DFT results

Crystal  System  Functional  DOS within ~0.4 eV of EF [states/eV per atom]
V-phase Sc₂AlSi₂  V(Si)⁰ center, periodic cell with 30 atoms  DFT-r2SCAN  0.417